formula & space group & method & bulk elastic modulus [GPa] \\
\hline
Nb$_3$Co$_2$Ga$_3$ & No. 189 & PET-OMat-S (machine-learned potential) & 155 \\
BeZnCdTe3 & Cc & r2SCAN meta-GGA & 49 \\
RbIn$_2$TlSe$_4$ & No. 187 & PET-MAD-S 1.6 (machine-learned potential) & 41 \\
NbTa2Mo5 & I4/mmm & PET-OMAD-S (machine-learned potential) & 225 \\
Ga$_4$Te$_3$Se & No. 6 & r2SCAN+D3(BJ) & 27 \\
VTiSi$_2$C$_4$ & No. 156 & DFT (PBEsol) & 204 \\
ScHf$_3$Ti$_2$ & No. 189 & DFT (PBEsol) & 103 \\
Ba$_2$NbSnO$_6$ & No. 225 & DFT (PBEsol) & 137 \\
InGaSb2O8 & P-1 & HSE06 hybrid DFT & 199 \\
NbTa$_2$Mo$_3$ & No. 38 & PET-OMAD-S (machine-learned potential) & 211 \\
Ca2Au2AsP & P3m1 & DFT (PBEsol) & 70 \\
BaPdO$_3$ & No. 186 & MACE-MPA-0 (machine-learned potential) & 62 \\